| formula | space group | case | method | remark | result |
|---|---|---|---|---|---|
| Ti₃In₃Al₂ | - | slab cut parallel to the (101̄0) plane, about 13 Å thick (on the ordered crystal's own axes) | r²SCAN | - | density of states N(E) averaged over approximately E_F ± 0.2 eV 0.639 states/eV per atom |
| body-centered tetragonal Ga | - | (001)-oriented surface, 11.2 Å film | PBEsol | doubtful | density of states N(E) averaged over approximately E_F ± 0.2 eV 0.324 states/eV per atom |
| MgZr₂Mo | P4/mmm, no. 123 | (110)-oriented surface, 9.6 Å film | LDA | - | density of states N(E) averaged over approximately E_F ± 0.2 eV 1.121 states/eV per atom |
| CrV2MoN4 | P3m1 | (11-20) surface, 4.1 Å film | r²SCAN | - | density of states N(E) averaged over approximately E_F ± 0.2 eV 0.693 states/eV per atom |
| AgZn₄ | Immm, no. 71 | (001)-oriented surface, 13.6 Å film | WC | - | density of states N(E) averaged over approximately E_F ± 0.2 eV 0.309 states/eV per atom |
| MnSi₂ | I4/mmm, no. 139 | (001)-oriented surface, 7.3 Å film | LDA (VWN) | - | density of states N(E) averaged over approximately E_F ± 0.2 eV 0.935 states/eV per atom; maximum site-projected spin moment 0.000 μB |
| RhCoNiAl₃ | P3m1, no. 156 | (112̄0)-oriented surface, 8.2 Å film | HSE06 | - | density of states N(E) averaged over approximately E_F ± 0.2 eV 0.293 states/eV per atom; DOS spin polarization near E_F 17.65 %; maximum site-projected spin moment 1.647 μB |
| Rh₂Cu₂Zn₃ | R3̄m, no. 166 | - | HSE06 | - | density of states N(E) averaged over approximately E_F ± 0.2 eV 0.317 states/eV per atom |
| ZnIr2Sn2 | P-3m1 | (10-10) surface, 11.3 Å film | HSE06 | - | density of states N(E) averaged over approximately E_F ± 0.2 eV 0.346 states/eV per atom |
| MgRhZn | I4/mmm, no. 139 | (001)-oriented surface, 6.8 Å film | r²SCAN | doubtful | density of states N(E) averaged over approximately E_F ± 0.2 eV 0.305 states/eV per atom |
| ScGe₂ | Cmcm, no. 63 | (001)-oriented surface, 9.4 Å film | HSE06 | - | density of states N(E) averaged over approximately E_F ± 0.2 eV 0.295 states/eV per atom |
| Ir₂B₃ | P6₃/mmc, no. 194 | (101̄0)-oriented surface, 5.4 Å film | PBEsol | - | density of states N(E) averaged over approximately E_F ± 0.2 eV 0.174 states/eV per atom |
| Ti₂Rh | I4/mmm, no. 139 | - | LDA | - | density of states N(E) averaged over approximately E_F ± 0.2 eV 0.517 states/eV per atom; average band velocity magnitude at E_F 3.856 10⁵ m/s |
| BaIrNiSi₂ | I4̄m2, no. 119 | (100)-oriented surface, 4.0 Å film | r²SCAN+rVV10 | doubtful | density of states N(E) averaged over approximately E_F ± 0.2 eV 0.595 states/eV per atom |
| TaFePt₂ | I4/mmm, no. 139 | (100)-oriented surface, 3.8 Å film | r²SCAN | - | density of states N(E) averaged over approximately E_F ± 0.2 eV 0.872 states/eV per atom; maximum site-projected spin moment 3.217 μB |
| Ni₇Ge₂Si | I4/mmm, no. 139 | (100)-oriented surface, 5.4 Å film | HISS | - | density of states N(E) averaged over approximately E_F ± 0.2 eV 0.233 states/eV per atom |
| Sc₆In₂N | Fm3̄m, no. 225 | - | r²SCAN | - | density of states N(E) averaged over approximately E_F ± 0.2 eV 0.976 states/eV per atom |
| Pt | I4/mmm, no. 139 | (110)-oriented surface, 16.6 Å film | r²SCAN+SOC | - | density of states N(E) averaged over approximately E_F ± 0.2 eV 1.145 states/eV per atom |
| NbMoSi | Pnma, no. 62 | (001)-oriented surface, 12.0 Å film | r²SCAN | - | density of states N(E) averaged over approximately E_F ± 0.2 eV 0.752 states/eV per atom |
| AlB2-type TaB2 | P6/mmm | (11-20) surface, 6.2 Å film | r²SCAN | - | density of states N(E) averaged over approximately E_F ± 0.2 eV 0.201 states/eV per atom |
| Ni3Ti-type ZrPd₃ | - | (0001)-oriented surface, 11.5 Å film | PBEsol | - | density of states N(E) averaged over approximately E_F ± 0.2 eV 0.207 states/eV per atom |
| TaNi2Al | Fm-3m | (110) surface, 8.4 Å film | PBEsol | - | density of states N(E) averaged over approximately E_F ± 0.2 eV 0.743 states/eV per atom |
| BaPdGa | - | slab cut parallel to the (110) plane, about 10 Å thick (on the ordered crystal's own axes), with Ca for the outermost Ba | PBEsol | - | density of states N(E) averaged over approximately E_F ± 0.2 eV 0.617 states/eV per atom |
| ScAgZn₂ | Fm3̄m, no. 225 | (110)-oriented surface, 4.5 Å film | HSE12s | - | density of states N(E) averaged over approximately E_F ± 0.2 eV 0.493 states/eV per atom |